the aqueous cleavage of the Ge-O bond of GeH3-OH by H2O2 (keeping its O-O bond), 3 further explicit waters, etchant at 1 mol/L, associative path by B3LYP-D4/C-PCM (remark: this method missed its lab check) -> increase in Gibbs energy at 25 °C across the pair of points setting the barrier in ωB97M-V 85.2 kJ/mol
low-density amorphous InGaZnO4 (5.24 g/cm³), O atom (of a hydroxyl; neighbours In at 2.12 Å (which has 4 O), In at 2.41 Å (6 O), In at 2.58 Å (5 O); H at 1.006 Å; 1.01 Å from the defect) at an O vacancy holding two H (charge +2; as one H on metal and a hydroxyl; the missing O was bonded to 2 Ga and 1 Zn; nearest metals Ga at 1.9 Å, Ga at 1.9 Å, Zn at 2.6 Å, In at 3.6 Å and Ga at 3.8 Å) by r²SCAN ΔSCF (remark: a learned potential made the glass; without the cell's charged background, about 0.2 eV higher per unit of positive charge) -> O 1s core-level shift (CLS) from the mean O binding energy in the pristine film 0.97 eV
sublimation Ga2(C2H7N2)2(Me)4(s) → Ga2(C2H7N2)2(Me)4(g) (C2H7N2 has SMILES CN(C)[NH-]), molecular crystal, space group P-1, 1 formula unit per primitive cell by r²SCAN-D4//rev-vdW-DF2 (remark: the same calculation in rev-vdW-DF2 missed its lab check on differences between like compounds) -> electronic energy change on sublimation (no vibrational terms) 98.4 kJ/mol, subl. enthalpy (298 K) 92.9 kJ/mol, D4 dispersion correction to the static sublimation energy 61.0 kJ/mol
anti-CdI2-type tantalum hemicarbide by RPBE + Boltzmann transport with electron-phonon scattering (remark: the same calculation in r2SCAN missed its lab check on Hall coefficients for a constant mean free path) -> weak-field ordinary Hall coefficient at 295 K with the magnetic field along the a axis -26.8 ×10⁻¹⁰ m³/C, low-field ordinary RH (295 K, H ∥ c) -19.1 ×10⁻¹⁰ m³/C, low-field ordinary Hall constant at 295 K, averaged over field directions (positive if hole-like) -24.3 ×10⁻¹⁰ m³/C, lattice-scattering-limited Hall mobility at 295 K based on averages over directions 160 cm²/(V s)
tetragonal (P42/nmc) Hf0.5Zr0.5O2 with Be on 3.12% of the cation sites and compensating vacancies on 1.56% of the O sites, clamped to the polar phase's (001) plane at 0% biaxial strain, in its own lowest orientation, one quasi-random Zr16Hf15BeO63 cell by DFT (LDA) (remark: not checked against measurements; the tetragonal cell is distorted, and is tetragonal only on average) -> shortest cell edge in the pseudocubic setting 4.995 Å, intermediate pseudocubic lattice parameter 5.018 Å, longest edge of the pseudocubic cell 5.191 Å
wurtzite-structure Al0.75Sc0.25N with 6.25% cation-site occupancy by zirconium and 2.08% charge-compensating metal-site vacancies, (0001) film at -2% biaxial strain, one quasi-random Al32Sc12Zr3N48 cell by DFT-PBEsol (remark: not checked against measurements) -> unit-cell dimension a 3.218 Å, c-axis lattice constant 5.031 Å
TaH2 adsorbed on Si-terminated TaSi2(10-12) by optB88-vdW//rev-vdW-DF2 (remark: the same calculation in rev-vdW-DF2 missed its lab check; the surface itself rearranges) -> formation energy referenced to solid tantalum and H2 gas -0.24 eV
Dy-doped wurtzite GaN with Dy on 25% of cation sites, stress-free, one quasi-random Ga36Dy12N48 cell, single domain by DFT-r2SCAN (remark: not checked against measurements) -> piezoelectric tensor element e33 1.44 C/m², piezoelectric tensor element e31 -0.57 C/m², piezoelectric tensor element e15 -0.31 C/m², e31,f -1.22 C/m²
non-crystalline AlN, reaction Al-N + NH3 → Al-NH2 + H-N of one molecule with one Al-N bond, at one 1.9 Å bond picked as typical, with the attacked Al bonded to 4 N, and the leaving N to 4 Al at angles of 112°, 116° and 121° to the bond by r²SCAN+rVV10 (remark: a learned potential made the glass; other bonds change too) -> zero-point energy correction to the pre-reaction complex energy (relative to the free gas and the empty glass) 0.14 eV
4H-SiC (space group P63mc), Fe on C's site, 4H polytype, quasi-cubic (k) C site, neutral, Fe relaxed off the site, like an interstitial beside a vacancy by DFT-r2SCAN -> smallest eigenvalue of the on-site force-constant matrix of Fe 13.5 eV/Å², on-site force constant of Fe along the intermediate principal axis 28.5 eV/Å², largest eigenvalue of the on-site force-constant matrix of Fe 28.8 eV/Å²
CoCp(CO)2 adsorbed on Co/Si-terminated CoSi(100) by detailed balance with unit sticking on optB88-vdW//rev-vdW-DF2 (remark: the same calculation in rev-vdW-DF2 missed its lab check on binding energies) -> log10 of the desorption rate constant in s⁻¹ at 200 °C -5.3, log10 of the desorption rate constant in s⁻¹ at 300 °C -1.2, log10 of the desorption rate constant in s⁻¹ at 400 °C 1.6
B2H6 adsorbed on Si(100)-(2×1), with one Cl on each dimer atom, coverage 0.85 per nm², intact by HSE06-D3//r²SCAN+rVV10 (remark: not checked against measurements) -> ΔE_ads (negative means binding) -0.20 eV
OH-terminated m-HfO2(-111) (terminal OH: 2.3 nm⁻², bridging OH: 2.3 nm⁻²), surface Hf atom (bonded to 6 O, and to Cl of the adsorbate; 2.0 Å below the adsorbate-free surface's top heavy atom; one of 3 alike) beside the adsorbed product of the step O-H* + MoOCl4 → O-MoOCl3* + HCl, coverage 0.76 per nm² by r²SCAN ΔSCF on r²SCAN+rVV10 geometries (remark: its lab check passed, but had no case like this; the product may have lower forms; less sure for a transition metal in a compound) -> Hf 4f7/2 CLS relative to the substrate component 0.23 eV, initial-state component of the Hf 4f7/2 binding energy shift with respect to the substrate line 0.23 eV, final-state term of ΔEB(Hf 4f7/2) relative to the substrate peak 0.00 eV
amorphous InGaZnO_x (In/Ga/Zn molar ratio 2/1/2), O atom (of those within 4 Å) whose 1s level changes most at an O vacancy (charge +2) by DFT-r2SCAN (remark: such values missed their lab check; a learned potential made the glass; some sites include a lasting rearrangement of the glass) -> mean magnitude of the ¹⁷O quadrupolar coupling constant C_Q over 16 sites 3.95 MHz, smallest absolute ¹⁷O quadrupole coupling constant C_Q among 16 sites 1.62 MHz, ¹⁷O NMR quadrupolar coupling magnitude abs(C_Q), highest of 16 sites 6.18 MHz, 1σ spread in the magnitude of C_Q(¹⁷O) across 16 sites 1.42 MHz
PH3 on α-cristobalite SiO2(101) with 2.4 trimethylsiloxy and 2.4 OH groups per nm², coverage 0.61 per nm², intact by HSE06-D3//r²SCAN+rVV10 (remark: not checked against measurements; one of several forms of this termination) -> ΔE_ads (negative means binding) -0.42 eV
the reaction SiClCH3* → SiCH3* + Cl* on Si-terminated NiSi2(111) by optB88-vdW//rev-vdW-DF2 (remark: not checked against measurements) -> energy of reaction with all species adsorbed separately -0.23 eV
Pt(001)/P4mm-PbTiO3(001)/Pt(001) junction in short circuit, 17 cation planes thick, ending in TiO2, fcc Pt strained to fit the film, abrupt single-domain model, with Sn in place of all the outermost cations at its top interface by r²SCAN+rVV10 (remark: not checked against measurements; carriers spilled into the film in r2SCAN+rVV10, so barriers and fields reflect a pinned band edge, not the interface) -> shift in the average of the top and bottom electron barriers on switching the polarization from down to up 1.25 eV, top-contact voltage for zero energy difference between opposite polarizations, to linear order 0.96 V
reaction POCl2(g) + e⁻ → POCl⁺(g) + Cl⁻(g) + e⁻ by PBE0-D3(BJ)//ωB97X-D3(BJ) (remark: not checked against measurements) -> thermochemical threshold at 0 K 9.24 eV
pre-reaction complex of the gas-phase ligand exchange MoOF4 + Al(CH3)2Cl → MoOClF3 + Al(CH3)2F, singlet by PBE0-D3(BJ)//ωB97X-D3(BJ) (ωB97X-V for some structures) (remark: not checked against measurements) -> enthalpy minus the summed enthalpies of the isolated reactants, all at 298 K -55.0 kJ/mol
β-Si3N4 (0001) surface with NH2 and NH densities of 6.0 and 6.0 nm⁻², respectively, reaction N-H* + N-Hf(NEtMe)3* → (N)2Hf(NEtMe)2* + HNEtMe (later ligand exchange; following N-H* + Hf(NEtMe)4 → N-Hf(NEtMe)3* + HNEtMe; the grafted Hf is bonded to one NH and one NH2 of the surface), 1.50 nm² cell by r²SCAN+rVV10 (remark: not checked against measurements) -> E_rxn to fully separated products 0.44 eV, reaction energy to the separated products at the best site found 0.34 eV, reaction energy with products still adsorbed -0.02 eV, energy cost of desorbing the gaseous product from the surface 0.46 eV
amorphous SiOₓ with x = 1.75 (modelled as Si40O70), reaction Si-O + HF → Si-F + H-O of one molecule with one Si-O bond, at one 1.65 Å bond picked for a low transition state, with the attacked Si bonded to 3 O and 1 Si, and the leaving O to 2 Si at an angle of 135° to the bond by r²SCAN+rVV10 (remark: this method missed its lab check on reaction energies; the glass is a bond-switching model) -> product-state energy with the free molecule plus empty glass as the zero of energy (negative = more stable) -0.87 eV
anatase-phase TiO2 with 1 Ti replaced by Ca and 2 O replaced by F in a cell of 16 formula units, lowest arrangement found, stress-free by DFT-PBEsol (remark: the same calculation in r2SCAN+rVV10 missed its lab check; the rutile cell can't hold a distortion that may lower it; these methods wrongly put other TiO2 phases below rutile) -> E_rel (rutile reference) -76.2 meV per formula unit
V_OH defect (one H inside an O vacancy) in a-In-Ga-Zn-O with In:Ga:Zn = 4:2:3 by DD-PBE0 (remark: a learned potential made the glass; not checked against measurements; leaves out sites that trap nothing; some of its traps are shallow in r2SCAN, and may ionise in a larger cell) -> site-to-site standard deviation of the +1/-1 thermodynamic transition level 0.24 eV, standard deviation among sites of the charge-state transition level (+1/-1), after any energetically downhill hop in either charge state 0.19 eV
reaction CH2C* → CH2* + C* on the Si-terminated tetragonal WSi2(112) surface by harmonic transition-state theory on optB88-vdW//rev-vdW-DF2 (remark: the same calculation in rev-vdW-DF2 missed its lab check on barriers; the surface itself rearranges; the saddle has no imaginary mode on a rigid slab; the saddle is mainly another motion than the bond's breaking) -> log10(kf/s⁻¹) at 200 °C 1.2, log10(kf/s⁻¹) at 300 °C 3.3, log10(kf/s⁻¹) at 400 °C 4.8, log10 of the reverse reaction rate per site in s⁻¹ at unit coverages and 300 °C 7.8